We ran PBEsol on the band of the N-H stretch of hydrogen-bonded NH2 bonded to two Si (the lower in wavenumber of 2 such; one mode per cell) at the reacting site before the step N-MoF5* + NH3 → N-MoF4(NH2)* + HF (earlier: MoF6 binds at N-H and loses F as HF; one surface proton had also moved) on β-Si3N4(0001) surface terminated with 6.0 NH2 and 6.0 NH per nm² (in-plane cell area of 1.5 nm²) and found that its average length of the bonds undergoing the stretching vibration is 1.078 Å. We ran PBEsol on the band of the antisymmetric C-H stretch of CH3 bonded to N (the higher in wavenumber of 2 such; one mode per cell) at the reacting site before the step O-H* + O-SiMe2(NMe2)* → (O)2SiMe2* + HNMe2 (earlier: SiMe2(NMe2)2 binds at O-H and loses NMe2 as HNMe2) on amorphous SiO2 slab bearing 4.1 OH per square nanometer of surface (in-plane cell area of 1.5 nm²) (remark: one small patch, and a learned potential made the glass) and found that its average length of the bonds undergoing the stretching vibration is 1.102 Å. When the band of the Si-Cl stretch of Cl bonded to Si (mixed with the motion of the slab's own bonds; one mode per cell) at the reacting site after the step BCl3(g) → BCl2* + Cl* (at the two atoms of one dimer (bare Si and bare Si)) on Si(001)-(2×1) slab with the remaining surface sites passivated by hydrogen (in-plane cell area of 2.4 nm²) is calculated with PBEsol (remark: the product may have lower forms), the average length of the bonds undergoing the stretching vibration is 2.087 Å. We ran PBEsol on the band of the antisymmetric Ge-H stretch of GeH3 bonded to Si (one mode per cell) at the reacting site after the step GeH4(g) → GeH3* + H* (at the two atoms of one dimer (bare Si and bare Si)) on clean Si0.5Ge0.5(001)-2×1 (2.5 nm² cell) (remark: the product may have lower forms) and found that its average length of the bonds undergoing the stretching vibration is 1.536 Å.